DFT results

Y₂AlSi₂ [Immm, no. 71]
functional: r2SCAN meta-GGA
per-atom electron population of the occupied Y(4d) states: 2.2
Y 4d-band center vs. E_F (occupied states): -1.99 eV
per-atom electron population of the occupied Al(3p) states: 2.2
Al 3p-band center vs. E_F (occupied states): -3.32 eV
per-atom electron population of the occupied Si(3p) states: 3.0
Si 3p-band center vs. E_F (occupied states): -2.96 eV

C16H36Cu2F12N6O4P2 [P-1]
functional: r2SCAN+rVV10
per-atom electron population of the occupied N(2p) states: 3.8
occupied N 2p band center relative to the valence band maximum: -6.06 eV
per-atom electron population of the occupied H(1s) states: 0.6
occupied H 1s band center relative to the valence band maximum: -6.05 eV
per-atom electron population of the occupied Cu(3d) states: 9.3
occupied Cu 3d band center relative to the valence band maximum: -2.24 eV

AcUHfS₆ [P-31c, no. 163]
functional: r2SCAN+rVV10
per-atom electron population of the occupied Ac(6d) states: 1.5
per-atom electron population of the occupied Ac(5f) states: 0.4
occupied Ac 5f band center relative to the valence band maximum: -2.85 eV
per-atom electron population of the occupied U(6d) states: 2.6
per-atom electron population of the occupied U(5f) states: 2.8
occupied U 5f band center relative to the valence band maximum: -0.90 eV

CsNa₃Li₁₂Ge₄O₁₆ [I4/m, no. 87]
functional: r2SCAN meta-GGA
per-atom electron population of the occupied Cs(5p) states: 5.9
occupied Cs 5p band center relative to the valence band maximum: -6.33 eV
per-atom electron population of the occupied Ge(4s) states: 0.5
occupied Ge 4s band center relative to the valence band maximum: -5.86 eV
per-atom electron population of the occupied Ge(4p) states: 1.0
occupied Ge 4p band center relative to the valence band maximum: -3.13 eV

SrWN₃ [P1, no. 1]
functional: r2SCAN meta-GGA
per-atom electron population of the occupied W(5d) states: 3.5
occupied W 5d band center relative to the valence band maximum: -4.01 eV
per-atom electron population of the occupied N(2p) states: 4.1
occupied N 2p band center relative to the valence band maximum: -3.09 eV

Cu₃CdTi₄O₁₂ [Im-3, no. 204]
functional: r2SCAN+U
per-atom electron population of the occupied O(2p) states: 5.0
occupied O 2p band center relative to the valence band maximum: -2.84 eV

BiRhTe [P213]
functional: r2SCAN meta-GGA
per-atom electron population of the occupied Bi(6s) states: 1.8
occupied Bi 6s band center relative to the valence band maximum: -10.93 eV
per-atom electron population of the occupied Bi(6p) states: 3.0
occupied Bi 6p band center relative to the valence band maximum: -2.96 eV
per-atom electron population of the occupied Rh(4d) states: 8.4
occupied Rh 4d band center relative to the valence band maximum: -2.44 eV

SrNi₂Ge₂ [I4/mmm, no. 139]
functional: r2SCAN meta-GGA
per-atom electron population of the occupied Ni(3d) states: 8.9
Ni 3d-band center vs. E_F (occupied states): -2.06 eV
per-atom electron population of the occupied Ge(4s) states: 1.6
Ge 4s-band center vs. E_F (occupied states): -8.92 eV
per-atom electron population of the occupied Ge(4p) states: 3.3
Ge 4p-band center vs. E_F (occupied states): -3.09 eV

Y₂Zn₂Ga [C2/m, no. 12]
functional: r2SCAN meta-GGA
per-atom electron population of the occupied Y(4d) states: 2.3
Y 4d-band center vs. E_F (occupied states): -1.72 eV
per-atom electron population of the occupied Zn(3d) states: 9.9
Zn 3d-band center vs. E_F (occupied states): -7.27 eV
per-atom electron population of the occupied Ga(4s) states: 1.3
Ga 4s-band center vs. E_F (occupied states): -6.54 eV

RhPd2Cu [P4/mmm]
functional: r2SCAN meta-GGA
per-atom electron population of the occupied Rh(4d) states: 8.1
Rh 4d-band center vs. E_F (occupied states): -2.67 eV
per-atom electron population of the occupied Pd(4d) states: 9.3
Pd 4d-band center vs. E_F (occupied states): -2.96 eV
per-atom electron population of the occupied Cu(3d) states: 9.8
Cu 3d-band center vs. E_F (occupied states): -2.26 eV

DyTiO₃Cl [C2/m, no. 12]
functional: r2SCAN meta-GGA
per-atom electron population of the occupied Dy(5d) states: 1.2
occupied Dy 5d band center relative to the valence band maximum: -2.30 eV
per-atom electron population of the occupied Ti(3d) states: 1.9
occupied Ti 3d band center relative to the valence band maximum: -2.73 eV
per-atom electron population of the occupied O(2p) states: 4.9
occupied O 2p band center relative to the valence band maximum: -1.82 eV

Zr3Ni2PdAl3 [P-62m]
functional: r2SCAN meta-GGA
per-atom electron population of the occupied Al(3p) states: 2.4
Al 3p-band center vs. E_F (occupied states): -2.87 eV